Computed values

Hg<sub>4</sub>PbSe<sub>4</sub>Te (space group Imm2)
functional: LDA
enthalpy of formation: -0.2 eV atom⁻¹

PdCu2Al (space group P4/mmm)
functional: vdW-DF3-opt1
enthalpy of formation: -0.4 eV atom⁻¹

KCu<sub>2</sub>VO<sub>4</sub> (space group I-42m)
functional: SOGGA11
enthalpy of formation: -1.1 eV atom⁻¹

HfAlSi (space group P-62m)
functional: r²SCAN
enthalpy of formation: -0.5 eV atom⁻¹

AgAuSn (space group R-3m)
functional: r²SCAN+rVV10
remark: doubtful: it includes the strain energy of another functional's geometry
enthalpy of formation: 0.0 eV atom⁻¹

lead hafnium oxide (PbHfO<sub>3</sub>) (space group P2<sub>1</sub>/m)
functional: mBEEF
enthalpy of formation: -2.7 eV atom⁻¹

YRh<sub>2</sub>NiB (space group P4/mmm)
functional: PET-OMat-S (machine-learned potential)
enthalpy of formation: -0.7 eV atom⁻¹

Y3CuAl5 (space group P-62m)
functional: r²SCAN
enthalpy of formation: -0.6 eV atom⁻¹

Ba<sub>2</sub>HfZrAu<sub>4</sub>Ga<sub>4</sub> (space group Imm2)
functional: r²SCAN
enthalpy of formation: -0.7 eV atom⁻¹

BaTaP2 (space group R-3m)
functional: GGA-PBEsol
enthalpy of formation: -0.8 eV atom⁻¹

KBeAs (space group P-6m2)
functional: PET-MAD-S 1.6+D3(BJ) (machine-learned potential)
enthalpy of formation: -0.5 eV atom⁻¹

ScAuAg (space group I4mm)
functional: rev-vdW-DF2
enthalpy of formation: -0.6 eV atom⁻¹

YSc<sub>2</sub>In<sub>3</sub>S<sub>6</sub> (space group C2/m)
functional: GGA-PBEsol
enthalpy of formation: -1.4 eV atom⁻¹

PdNi<sub>2</sub>AgSn<sub>2</sub> (space group Cmmm)
functional: rMS-RPBEl
enthalpy of formation: -0.2 eV atom⁻¹

Ga<sub>3</sub>AlPSb<sub>3</sub> (space group Cm)
functional: MACE-MPA-0 (machine-learned potential)
enthalpy of formation: -0.2 eV atom⁻¹

AgMn<sub>2</sub>InTe<sub>4</sub> (space group I-42m)
functional: SevenNet-l3i5 (machine-learned potential)
enthalpy of formation: -0.2 eV atom⁻¹